- Nb₂CuCS₂ [P3m1, No. 156]: BEEF-vdW density of states within about 0.4 eV of the Fermi level 0.287 states/eV per atom
- MgCoCuO₄ [Imma, No. 74]: r²SCAN largest spin moment on one atom 0.999 μB
- In3Ga4Sb7 [I-4m2], neutral Sb vacancy (site 3 of 4), 28-atom cell, from the pure elements: r2SCAN+D3(BJ) formation energy 3.4 eV
- Ge8S3Se4Te [Pm], neutral Ge vacancy (site 4 of 8), 32-atom cell, from the pure elements: LAK (remark: doubtful: it includes the strain energy of another functional's geometry) formation energy 0.6 eV